Computed values

Crystal; Symmetry; Theory; Result
LaYAu4; C2/m; r²SCAN; "plasma frequency 4.68 eV; rms Fermi velocity 6.53 ×10⁵ m/s; resistivity times mean free path 15.4 ×10⁻¹⁶ Ω m²; lowest plasma frequency 4.41 eV; highest plasma frequency 4.93 eV; resistivity times mean free path along best axis 13.6 ×10⁻¹⁶ Ω m²"
tetragonal RuNi2La3; P4/mmm; r²SCAN; "plasma frequency 3.85 eV; rms Fermi velocity 4.92 ×10⁵ m/s; resistivity times mean free path 17.2 ×10⁻¹⁶ Ω m²; lowest plasma frequency 3.65 eV; highest plasma frequency 4.21 eV; resistivity times mean free path along best axis 16.1 ×10⁻¹⁶ Ω m²"
tetragonal In3NiSr; I4mm; r²SCAN; "plasma frequency 5.08 eV; rms Fermi velocity 6.74 ×10⁵ m/s; resistivity times mean free path 13.6 ×10⁻¹⁶ Ω m²; lowest plasma frequency 5.02 eV; highest plasma frequency 5.12 eV; resistivity times mean free path along best axis 13.0 ×10⁻¹⁶ Ω m²"
LaMg5Ni2; Immm; r²SCAN; "plasma frequency 4.67 eV; rms Fermi velocity 5.25 ×10⁵ m/s; resistivity times mean free path 13.0 ×10⁻¹⁶ Ω m²; lowest plasma frequency 4.19 eV; highest plasma frequency 5.03 eV; resistivity times mean free path along best axis 10.9 ×10⁻¹⁶ Ω m²"
orthorhombic Cu2BiF8; I222; r2SCAN+U; "plasma frequency 0.68 eV; rms Fermi velocity 1.41 ×10⁵ m/s; resistivity times mean free path 190 ×10⁻¹⁶ Ω m²; lowest plasma frequency 0.62 eV; highest plasma frequency 0.77 eV; resistivity times mean free path along best axis 132 ×10⁻¹⁶ Ω m²"
Gd2Bi2O7; Fd-3m; r²SCAN; "plasma frequency 1.41 eV; rms Fermi velocity 1.45 ×10⁵ m/s; resistivity times mean free path 38.6 ×10⁻¹⁶ Ω m²; spin polarisation of current -22 %"
YbV4O8; P21/c; r2SCAN+U; "plasma frequency 0.16 eV; rms Fermi velocity 0.24 ×10⁵ m/s; resistivity times mean free path 560 ×10⁻¹⁶ Ω m²; lowest plasma frequency 0.15 eV; highest plasma frequency 0.17 eV; resistivity times mean free path along best axis 553 ×10⁻¹⁶ Ω m²"
tetragonal Al2ZnNb; I-4m2; r²SCAN; "plasma frequency 4.27 eV; rms Fermi velocity 5.56 ×10⁵ m/s; resistivity times mean free path 15.6 ×10⁻¹⁶ Ω m²; lowest plasma frequency 4.20 eV; highest plasma frequency 4.40 eV; resistivity times mean free path along best axis 14.3 ×10⁻¹⁶ Ω m²"
Cs2Mo15S19; R-3c; r²SCAN; "plasma frequency 0.64 eV; rms Fermi velocity 0.91 ×10⁵ m/s; resistivity times mean free path 120 ×10⁻¹⁶ Ω m²; lowest plasma frequency 0.58 eV; highest plasma frequency 0.67 eV; resistivity times mean free path along best axis 115 ×10⁻¹⁶ Ω m²"
hexagonal Rh2La3CaSi6; P6/mmm; r²SCAN; "plasma frequency 2.75 eV; rms Fermi velocity 4.29 ×10⁵ m/s; resistivity times mean free path 29.8 ×10⁻¹⁶ Ω m²; lowest plasma frequency 2.72 eV; highest plasma frequency 2.82 eV; resistivity times mean free path along best axis 24.6 ×10⁻¹⁶ Ω m²"
rhombohedral AlCuPdBa; R3m; r²SCAN; "plasma frequency 5.17 eV; rms Fermi velocity 6.10 ×10⁵ m/s; resistivity times mean free path 13.0 ×10⁻¹⁶ Ω m²; lowest plasma frequency 2.28 eV; highest plasma frequency 6.13 eV; resistivity times mean free path along best axis 9.72 ×10⁻¹⁶ Ω m²"
orthorhombic MoVB3; Cmcm; r²SCAN; "plasma frequency 5.15 eV; rms Fermi velocity 4.86 ×10⁵ m/s; resistivity times mean free path 9.54 ×10⁻¹⁶ Ω m²; lowest plasma frequency 4.11 eV; highest plasma frequency 5.80 eV; resistivity times mean free path along best axis 7.63 ×10⁻¹⁶ Ω m²"
tetragonal NiMg2; I4/mcm; r²SCAN; "plasma frequency 4.08 eV; rms Fermi velocity 5.63 ×10⁵ m/s; resistivity times mean free path 18.0 ×10⁻¹⁶ Ω m²; lowest plasma frequency 3.24 eV; highest plasma frequency 4.44 eV; resistivity times mean free path along best axis 15.4 ×10⁻¹⁶ Ω m²"
orthorhombic Ti4BN2; Cmcm; r²SCAN; "plasma frequency 2.85 eV; rms Fermi velocity 3.12 ×10⁵ m/s; resistivity times mean free path 20.5 ×10⁻¹⁶ Ω m²; lowest plasma frequency 2.52 eV; highest plasma frequency 3.29 eV; resistivity times mean free path along best axis 14.8 ×10⁻¹⁶ Ω m²"
monoclinic Ga9Ir3Sr2; C2/c; r²SCAN; "plasma frequency 3.08 eV; rms Fermi velocity 4.37 ×10⁵ m/s; resistivity times mean free path 24.5 ×10⁻¹⁶ Ω m²; lowest plasma frequency 1.78 eV; highest plasma frequency 3.66 eV; resistivity times mean free path along best axis 18.2 ×10⁻¹⁶ Ω m²"
SrMg2Ga4Al; R-3m; r²SCAN; "plasma frequency 5.71 eV; rms Fermi velocity 8.83 ×10⁵ m/s; resistivity times mean free path 14.2 ×10⁻¹⁶ Ω m²; lowest plasma frequency 2.78 eV; highest plasma frequency 6.71 eV; resistivity times mean free path along best axis 10.6 ×10⁻¹⁶ Ω m²"